[PBEsol (partly with r²SCAN force constants) + T-matrix and Boltzmann transport] zinc-blende Ge0.5Si0.5, Ta incorporated on the Ge sublattice (Ta_Ge), ordered structure, charge state -1, 2 unpaired electrons, free-carrier scattering neglected (remark: the same calculation in r2SCAN missed its lab check on dopants that give free carriers; leaves out scattering by the defect's spin or reorientation; from a small supercell, whose images affect the defect strongly; the real, disordered material conducts heat much less well): defect concentration for a 10% reduction in lattice thermal conductivity at 300 K = 9.9e+17 cm^-3, defect concentration for a 50% reduction in lattice thermal conductivity at 300 K = 2.8e+19 cm^-3